Relaxed structures from a DFT study of gaseous Mo(NCMe); name: (acetonitrile)molybdenum

They can include metastable forms and fragments. An ion may have rearranged or come apart. Learned potentials proposed many of the starting structures.

The anion of Mo(NCMe) (2 C, 3 H, 1 Mo and 1 N atoms, charge -1, sextet), relaxed in ωB97X-D3(BJ):
7
pbc="F F F"
Mo 0.505 -1.578 2.128
C -0.014 0.685 -0.542
C 0.041 -0.466 0.424
N -0.477 -1.604 0.323
H -0.606 0.439 -1.432
H -0.448 1.563 -0.052
H 0.999 0.962 -0.849
